Cu2 Lu2 S2 Se1 Te1 (Cm, monoclinic) by HSE06 -> mean bond length between the Lu site and its 9 nearest neighbours 2.971 Å